Simulation summary

With GGA-PBE, we obtain for Fe3Co2 in I4/mmm, no. 139 a density of states within about 0.2 eV of the Fermi energy of 0.635 states/eV per atom, a degree of spin polarisation around EF of -54.67 % and a largest single-site spin moment (m_max) of 2.756 μB. With rigid-ion Morse (force field), we obtain for Sn2GeSiO8 in P2/m, no. 10 an arithmetic mean of the Voigt and Reuss shear moduli of 129.2 GPa and a VRH-averaged elastic modulus E of 331.1 GPa. With LAK, we obtain for Na2CaNI in P4/mmm, no. 123 a volume per atom of 22.9 Å³ per atom. Calculations on InAlO2 in P4/mmm, no. 123 with PBE+D3(BJ) yield an E_f of -1.53 eV atom⁻¹. With HSE, we obtain for cubic SnO2 in Pa-3, no. 205 a calculated Eg^dir of 2.493 eV. In the lab, SnO2 (rutile, P42/mnm) shows a band gap of 3.5 eV. Calculations on Cs3LuBr6 in Fm-3m (at 0.5 GPa) with GGA-PBEsol yield a CBM effective mass of 0.37 mₑ. Calculations on hcp Ir with GGA-PBE yield a volumetric mass density of 21.92 g cm⁻³, a mean nearest-neighbor separation of 2.732 Å, a lattice parameter a of 2.750 Å, a c-axis lattice parameter of 4.448 Å and a shortest interatomic distance involving Ir of 2.732 Å. In the lab, Ir (fcc, Fm-3m) shows a density of 22.5 g/cm³ (293 K). Calculations on SiGe2C in P3m1, no. 156 with DFT-LDA yield a density of states within about 0.2 eV of the Fermi energy of 0.311 states/eV per atom and an average Fermi velocity of 8.954 10⁵ m/s. With GGA-PBEsol, we obtain for In2AlSb3 in P-3m1, no. 164 a volume per atom of 26.0 Å³ per atom. With GGA-PBE, we obtain for GeSi2O6 in C2, no. 5 (biaxially strained by +1% in the (001) plane) a strain energy of 0.447 meV/atom and an avg. in-plane stress (+ = tension) of 0.750 GPa. Calculations on HfZrW2Si2 in P-62m, no. 189 with GGA-PBE yield a volumetric mass density of 11.46 g cm⁻³, a mean nearest-neighbor separation of 2.632 Å, a lattice parameter a of 7.058 Å, a c-axis lattice parameter of 6.986 Å and an average distance from the W site to its 4 nearest neighbors of 2.591 Å. Calculations on SnSi2Ge3 in P3m1, no. 156 (ε_[0001] = -2%, uniaxial) with SevenNet-l3i5 (machine-learned potential) yield a volume per atom of 24.0 Å³ per atom. Calculations on YAlO3 in I4/mcm with GGA-PBE yield an E_f of -3.25 eV atom⁻¹. When YAlO3 (perovskite, Pnma) is measured, the formation enthalpy is -1813.4 kJ/mol (298 K). With HSE06@PBE, we obtain for Al2NCl in Pmn2_1, no. 31 a calculated Eg^dir of 1.485 eV. With GGA-PBEsol, we obtain for La4Y2O9 in C2/m, no. 12 (biaxially strained by -2.25% in the (001) plane) a direction-averaged hole mass mh (harmonic mean) of 1.507 mₑ, a strain energy of 12.61 meV/atom and an avg. in-plane stress (+ = tension) of -5.914 GPa. With DFT-LDA, we obtain for ReNbTe4 in P-6m2, no. 187 (at p = 4 GPa) a volume per atom of 23.2 Å³ per atom.